Compound	Case	Functional	Remark	Result
bare Ta(110)	ordered monolayer of the phosphonic acid C6H6F9O3P (R-PO(OH)2 → RPO3H* + ½ H2, R = 1H,1H,2H,2H-perfluorohexyl), 3.72 molecules per nm², 2 per cell	rev-vdW-DF2	-	number of gauche bonds in the tails 0 per cell; mean number of bonds to the surface 2.5 per molecule; mean bond length from the molecule's O to the surface's Ta 2.16 Å
bare RuO2(110) surface	ordered monolayer of the alcohol C8H18O (R-OH → RO* + H*, R = octyl, H* on a surface anion), coverage 2.55 molecules nm⁻², 1 per surface cell	rev-vdW-DF2	r2SCAN+rVV10's magnetism here may be an artefact; without spin, though the layer may be magnetic	number of gauche bonds in the tails 0 per cell; mean number of bonds to the surface 1 per molecule; bond length from the molecule's O to the surface's Ru 1.95 Å
bare Pt(111) substrate	ordered monolayer of the thiol C11H25NS (R-SH → RS* + ½ H2, R = 11-aminoundecyl), coverage 3.75 molecules nm⁻², 1 per surface cell	rev-vdW-DF2	-	number of gauche bonds in the tails 0 per cell; mean number of bonds to the surface 3 per molecule; mean bond length from the molecule's S to the surface's Pt 2.51 Å